First-principles data

Cu5Pt4 in I4/mmm by r²SCAN → bulk modulus K 210 GPa
BiCd6Mg6P23Sn12 in P1 by HSEsol → atomic volume 25 A^3/atom
Cr3Fe in P4/mmm by r²SCAN → formation energy from the elements 0.2 eV atom⁻¹
(0001)-oriented GaPd2Sn3 surface in R-3m, slab: large by RPBE → ΔE_C (RPBE) 4.53 eV, RPBE Ead(CH3) 0.89 eV, RPBE adsorption energy of C relative to that of CH3 3.64 eV
(210)-oriented BRuZr surface in Pmma by r²SCAN → surface energy per unit area 2.9 J/m²
CoFe5HfSc2 in P-3m1 by r²SCAN → formation energy from the elements -0.2 eV atom⁻¹
(001)-oriented B4CN3Rb surface in Cmcm by r²SCAN (remark: may be polar) → surface energy per unit area 0.6 J/m²
(201)-oriented Hf2N3Y2 surface in C2/m by r²SCAN → surface energy per unit area 1.7 J/m²
(311)-oriented O8Sr6Zr surface in Fm-3m by r²SCAN (remark: may be polar) → surface energy per unit area 1.2 J/m²
Mg25Se27Sn in Cm by r2SCAN+rVV10 → atomic volume 26 A^3/atom
As41GeOsRe17 in Cm by r2SCAN+rVV10 → atomic volume 17 A^3/atom
PS4Zr3 in P6_3/mmc by r²SCAN → formation energy from the elements -1.7 eV atom⁻¹
Ga4GeSb2Te in I-42m by HSE06+D3 → theoretical band gap 1.0 eV
(111)-oriented IrPRh surface in Fm-3m by r²SCAN → E_vac − EF 4.7 eV
ordered Ge0.75Si0.25 in P3m1 by r2SCAN+rVV10 → density ρ 4.68 g/cm^3, signed distance to the hull of all other phases (positive above) 25 meV per atom, cohesive energy per atom 4.23 eV atom⁻¹
(100)-oriented Al20Mo9Zn7 surface in C2/m by r²SCAN → surface energy per unit area 1.8 J/m²